Calculated properties

Task: estimate the scalar-relativistic PBE0 result for an isolated pair of neutral Kr and Lu atoms (lowest electronic state found, relative to the separate atoms) (remark: not checked against measurements).
Answer: interatomic potential at 0.8 Å 530.4 eV, interatomic potential at 0.9 Å 332.1 eV, interatomic potential at 1 Å 213.3 eV, interatomic potential at 1.1 Å 140.6 eV, interatomic potential at 1.2 Å 94.60 eV and interatomic potential at 1.3 Å 64.60 eV

Q: What does LAK on r2SCAN geometries give for an In atom (neighbours O at 2.14, 2.14, 2.15, 2.17 and 2.25 Å; nearest metal In at 3.19 Å; 4.31 Å from the defect) at an O vacancy holding one H (charge 0; as H on metal; the missing O was bonded to 1 In, 1 Ga and 1 Zn; nearest metals Ga at 1.8 Å, In at 2.0 Å, Zn at 2.5 Å, Zn at 2.8 Å and Ga at 3.6 Å) in amorphous InGaZnO₄ (a-InGaZnO₄) (remark: a learned potential made the glass; it may ionize in a larger cell; this form is never the stable one in HSE06)?
A: The l = 0 component of the spin population in the atom's PAW augmentation sphere is 0.002 electrons, the spin-up minus spin-down p occupancy of the atom's PAW sphere is 0.001 electrons and the local d spin magnetization in the PAW sphere is 0.000 electrons.

Task: estimate the rev-vdW-DF2 result for the dissociation of adsorbed MoO₂Cl₂ into adsorbed MoOCl₂ and O on Mo(110) (remark: this method missed its lab check; the saddle has no imaginary mode on a rigid slab; it probably has a faster way to split; further bonds break past the saddle).
Answer: activation energy (Ea) relative to the adsorbed reactant state 0.29 eV and transition-state energy relative to the gas-phase reactant -4.70 eV

Q: What does r2SCAN+rVV10 give for an unsupported 6-cation-layer HfO₂ (001) slab cleaved from the tetragonal P42/nmc phase (2 adsorbed HF per face per 25 Å² surface unit cell, indices based on a 3.6 × 3.6 × 5.2 Å unit cell) (remark: not checked against measurements; it may have no barrier to the lower form; sensitive to the arrangement of H; only metastable; the k-mesh can miss a band edge)?
A: The electron affinity from the bulk CBM, averaged over both surfaces is 2.74 eV.

Q: What does HSE06 on r2SCAN+rVV10 geometries give for polar orthorhombic (Pca21) HfO2 with Al on 6.25% of the cation sites, compensating vacancies on 1.56% of the O sites and uncompensated vacancies on 1.56% of the O sites (stress-free, one quasi-random Hf30Al2O62 cell, uniform polarization reversal with the polar and spacer layers swapping roles)?
A: The theoretical band gap (at the transition state) is 2.3 eV.

Q: What does r2SCAN meta-GGA give for interstitial P at the Σ7 (321)[-111] symmetric tilt grain boundary in bcc W (one P atom per 0.38 nm² of boundary, pulled along its normal at 0 K with the lateral lattice held, 60-site bicrystal 5.5 Å across at its narrowest with boundaries 13 Å apart, strain counted from the clean bicrystal's length, tension positive)?
A: The σnn(ε = 0%) is -10.4 GPa, the σnn(ε = 3%) is 3.2 GPa, the σnn(ε = 6%) is 14.5 GPa, the σnn(ε = 9%) is 23.5 GPa, the σnn(ε = 12%) is 29.3 GPa and the σnn(ε = 13.5%) is 30.5 GPa.

Q: What does harmonic transition-state theory on optB88-vdW//rev-vdW-DF2 give for TiI₄* + AlCl₂* -> AlCl₂I* + TiI₃* on γ-TiAl(110) with Al termination (remark: the same calculation in rev-vdW-DF2 missed its lab check on barriers; an adsorbed state has a lower form, perhaps behind a barrier; DFT didn't follow the whole path)?
A: The log10 of the forward rate coefficient in s⁻¹ per surface site at 200 °C, for unit coverages of the reactants is 11.0, the log10 of the forward rate coefficient in s⁻¹ per surface site at 300 °C, for unit coverages of the reactants is 11.2 and the log10 of the forward rate coefficient in s⁻¹ per surface site at 400 °C, for unit coverages of the reactants is 11.3.

Task: estimate the PBE0-D3(BJ)/SMD//B3LYP-D4 result for the aqueous cleavage of the Si-P bond of SiH2(OH)-PH2 (a cluster model of phosphorus-doped silicon) by OH⁻ (3 added explicit waters, c(etchant) = 1 mol/L, along the associative path) (remark: this method missed its lab check).
Answer: Gibbs energy ΔG of the post-reactive complex relative to the reactants at infinite separation (25 °C) -64.2 kJ mol⁻¹

Q: What does DFT-LDA give for Zr-doped o-HfO₂ (Pca2₁) at 50% of the cation sites, with the dopants layered in successive adjacent cation planes perpendicular to b (Hf₁₆Zr₁₆O₆₄ supercell, zero stress) (remark: not checked against measurements)?
A: The Hill bulk modulus, BH is 232 GPa and the shear modulus (Voigt–Reuss–Hill average) is 115 GPa.

Task: estimate the DFT (PBEsol) result for the Si vacancy on Ni/Si-terminated fluorite NiSi2(331) (most stable termination, unreconstructed) (remark: the same calculation in r2SCAN missed its lab check on pure metals' adatoms; this ideal face wouldn't be stable in equilibrium).
Answer: Em (∥ [-110]) 1.05 eV and barrier height for migration crosswise to [-110] 1.59 eV

Task: estimate the HSE06-D3(BJ)//r2SCAN+rVV10 result for the reaction [C2H2N3]* + Hf(NMe2)4 → NMe2* + [C2H2N3]Hf(NMe2)3 (Hf(NMe2)4 = tetrakis(dimethylamido)hafnium) at a full inhibitor layer of 1,2,4-triazole (bound by triazole + OH* → C2H2N3* + H2O; 3.4 per nm²), less one molecule per cell, on amorphous SiO2 with 4.1 OH per nm² (1.45 nm² cell) (remark: not checked against measurements; one patch of a glass that a learned potential made; the slab has a lower form).
Answer: ETS − E(separated reactants) -0.69 eV, ETS − EIS, with the adsorbed state as initial state (IS) 0.37 eV, E(adsorbed products) − E(separated reactants) -2.02 eV and reaction energy between isolated reactants and isolated products -0.79 eV

Task: estimate the r2SCAN ΔSCF result for N on Si's site next to Sn on Si's site in diamond cubic Si [Fd-3m] (charge -1, atom: Sn with 3 Si at 2.55 to 2.56 Å and 1 N at 2.98 Å, part of the defect) (remark: such values missed their lab check, which had only other elements; one k-point can split like atoms by about 0.3 eV).
Answer: Sn 3d binding energy minus that of tin substituting for silicon in charge state 0 -1.02 eV, Sn 3d initial-state CLS vs. Sn_Si (q = 0) -0.77 eV and final-state screening term in ΔEB(Sn 3d) relative to Sn_Si(q = 0) -0.25 eV

Task: estimate the rev-vdW-DF2 result for B substituting for one Nb atom at a depth of 0.7 Å in Si-terminated NbSi₂(10-12) (boron relaxes away from the ideal site) (remark: this method missed its lab check on pure metals; metastable, as the impurity lies over 1 eV lower away from the site).
Answer: substitution energy E_sub with BH₃ gas minus 3/2 H₂ as the B reservoir and solid Nb as the Nb reservoir 2.20 eV

Q: What does r2SCAN+rVV10 give for an O atom (bonded to C and Si of the surface) of adsorbed atomic O on H/4H-SiC(0001) (1 ML, atop Si) (coverage 1.02 × 10¹⁴ cm⁻²) (remark: at best metastable, as a reacted form is lower; a bond of the surface opens)?
A: The O(adsorbate)-C(surface) bond distance is 1.48 Å, the O(adsorbate)-Si(surface) bond distance is 1.61 Å and the height z (z = 0 at the top heavy atom of the adsorbate-free surface) is 0.6 Å.

Task: estimate the r2SCAN+rVV10//rev-vdW-DF2 result for the reaction Ti(cyclo[CCHCHCHCHCH])* → Ti* + cyclo[CCHCHCHCHCH]* on Si-terminated C54-TiSi2(111) (remark: the same calculation in rev-vdW-DF2 missed its lab check; only an estimate, as no saddle converged).
Answer: activation energy (Ea) relative to the adsorbed reactant state 1.02 eV

Task: estimate the ωB97M-V//ωB97X-D3(BJ) result for gaseous SeOF4 (name: tetrafluorooxoselenium).
Answer: oxygen 2p content of the orbital vacated by vertical electron removal 84 %, fluorine 2p content of the orbital vacated by vertical electron removal 13 % and rms radius of the orbital vacated by ionization without geometry relaxation 1.2 Å

Q: What does ωB97X-D3(BJ) give for gaseous SiCl3 (name: silicon trichloride)?
A: The distance between the central Si atom and a coordinating Cl atom is 2.039 Å and the Cl–Si–Cl valence angle is 109 deg.

Q: What does r2SCAN with a full core hole give for an O atom (neighbours Zn at 1.93 Å (which has 4 O), Zn at 2.08 Å (4 O), In at 2.13 Å (4 O), In at 2.48 Å (6 O); 1.81 Å from the defect) at an O vacancy (charge +2; the missing O was bonded to 4 In; nearest metals In at 2.2 Å, In at 2.5 Å, In at 2.6 Å, In at 2.6 Å and Zn at 2.9 Å) in amorphous InZnO_x (In/Zn = 1/3) (broadened by 1 eV, energy scale aligned to the experimental peak of ZnO) (remark: not checked against measurements; a learned potential made the glass)?
A: The cross section at the 1st of 2 maxima in the O K-edge NEXAFS spectrum is 1.10 Mb and the O K-edge XAS intensity at the top of peak 2 of 2 (as a cross section) is 0.38 Mb.

Task: estimate the BEEF-vdW + harmonic transition-state theory on rescaled rev-vdW-DF2 geometries and vibrations result for outward C diffusion at CoSi(100) (Co/Si termination) (1.3 carbon atoms per square nanometer, reaching the best surface site from the best buried site no deeper than 2.15 Å) (remark: not checked against measurements; almost no barrier, so only a formal rate).
Answer: base-10 logarithm of the rate constant in s⁻¹ at 200 °C 13.0, base-10 logarithm of the rate constant in s⁻¹ at 300 °C 13.0 and base-10 logarithm of the rate constant in s⁻¹ at 400 °C 13.0

Task: estimate the ωB97X-D3(BJ) result for the gas-phase reaction Hf(MeCp)2(CH3)2 + SiH3OH → Hf(OSiH3)(MeCp)(CH3)2 + MeCpH (second reactant: a molecular model of a lone silanol, in its smallest model; surface modeled: silica; MeCpH: 1-methylcyclopentadiene).
Answer: length of the reacting H–O bond in the second reactant 0.96 Å and MBO(H–O) for the reacting bond in the second reactant 0.94

Task: estimate the LAK on r2SCAN geometries result for bulk Ge (Fd-3m) containing Sb_Ge defects at a site fraction of 1.56% (6.8×10²⁰ cm⁻³) (neutral dopants in a periodic supercell, undoped r2SCAN lattice parameters, without SOC, CBM taken at L) (remark: not checked against measurements).
Answer: shift with doping of the lowest-lying state of the split conduction band minimum (CBM) -0.096 eV, Bloch spectral weight of the lowest-lying level of the split CB edge 24 %, shift with doping of the next-to-lowest level of the split conduction band minimum (CBM) -0.047 eV and CB-edge spectral weight in the 2nd-lowest split level 75 %

Q: What does transition-state theory on HSE06-D3(BJ)//r2SCAN+rVV10 give for the reaction Mo(CO)5* + H2 → Mo(CO)5(H2) (which leaves the surface) on Mo(CO)₆-treated amorphous TiO₂ (4.1 OH/nm², Mo(CO)₅ adsorbed, CO released) (cell footprint 1.46 nm², gas pressure set to 10 Pa) (remark: not checked against measurements; one patch of a glass that a learned potential made)?
A: The log10 of the net rate per site in s⁻¹ at 150 °C, ignoring competing reactions is -4.4, the log10 of the net rate per site in s⁻¹ at 250 °C, ignoring competing reactions is -2.8, the log10 of the net rate per site in s⁻¹ at 350 °C, ignoring competing reactions is -1.7 and the log10 of the net rate per site in s⁻¹ at 450 °C, ignoring competing reactions is -0.9.

Q: What does ωB97M-V//ωB97X-D3(BJ) give for the gas-phase dissociative electron attachment e⁻ + WCl5(OEt) → WCl4(OEt) + Cl⁻ (remark: not checked against measurements; far from the other functionals)?
A: The 0 K thermochemical threshold energy is -1.52 eV.

Q: What does r2SCAN+rVV10 give for polar orthorhombic ZrO₂ (space group 29) with a cation-site Ti fraction of 6.25% ((111) film, +2% biaxial strain, Zr₃₀Ti₂O₆₄ SQS cell, homogeneous polarization switching via Pbcm with O crossing the cation planes) (remark: this method missed its lab check; real films switch at far lower fields)?
A: The intrinsic switching field from the maximum slope of the energy path, forward is 12.9 MV/cm and the backward-switching intrinsic Ec, from the steepest gradient of the energy–polarization path is 13.8 MV/cm.

Task: estimate the r2SCAN meta-GGA result for C_O in α-Ga₂O₃ [R-3c, no. 167].
Answer: d_min(C–Ga), q = -2 1.88 Å and distance of the C atom from the lattice site, charge -2 0.05 Å

Task: estimate the r2SCAN+rVV10 result for the reaction Be (adatom) + In (top layer) → Be (top layer) + In (adatom) (an adatom's exchange into the top layer) on clean InN (11-20) (surface cell area 1.40 nm²) (remark: not checked against measurements).
Answer: Ea 0.62 eV, reverse activation barrier with an intermediate as starting state 2.85 eV and overall reaction barrier, maximum energy rise from any state to a subsequent state 0.62 eV

Task: estimate the r2SCAN meta-GGA result for fcc Cu(211) with a flat, clean surface (primitive surface cell) (remark: not checked against measurements).
Answer: share of reflected electrons that change band 0.00

Task: estimate the r2SCAN+rVV10//rev-vdW-DF2 result for the dissociation step Zn(C5H7O2)* → Zn* + C5H7O2* (C5H7O2 = acetylacetonate) on Rh(111) (acac: acetylacetonate) (remark: the same calculation in rev-vdW-DF2 missed its lab check; the slab's lower magnetic state isn't used).
Answer: activation energy (Ea) relative to the adsorbed reactant state 0.49 eV

Q: What does RPBE//rev-vdW-DF2 give for CH₃CH₂CH₂ adsorbed on the Si-terminated (112) surface of tetragonal WSi₂ (remark: the same calculation in rev-vdW-DF2 missed its lab check)?
A: The formation energy referenced to gas-phase CH₄ and H₂ is 1.60 eV.

Task: estimate the r2SCAN meta-GGA result for L12 MgAg₃ (remark: not checked against measurements).
Answer: specific Sharvin conductance, (001) plane 0.835 ×10¹⁵ S/m², specific Sharvin conductance, (110) plane 0.899 ×10¹⁵ S/m², specific Sharvin conductance, (111) plane 0.879 ×10¹⁵ S/m² and orientation-averaged ballistic conductance per unit area 0.872 ×10¹⁵ S/m²

Q: What does dielectric-dependent range-separated hybrid r2SCAN give for Sn on Se's site in free-standing monolayer 1T-PtSe2 (remark: such values missed their lab check)?
A: The charge-state transition level (+1/0) referenced to the VBM is 0.62 eV, the charge-state transition level (+1/0) under the CBM is 1.85 eV, the defect level ε(+1/0) with respect to the vacuum level is -5.82 eV, the charge-state transition level (0/-1) referenced to the VBM is 1.43 eV, the charge-state transition level (0/-1) under the CBM is 1.04 eV and the defect level ε(0/-1) with respect to the vacuum level is -5.01 eV.

Q: What does DFT (PBEsol) give for Sc on Ru's site in B2 RuAl [Pm-3m] (remark: not checked against measurements)?
A: The V_rel is 8.3 Å^3, the strain derivative of the formation energy under tensile biaxial strain in the (001) plane is -119 meV/% and the formation energy change per unit tensile strain under [100] uniaxial stress is -40 meV/%.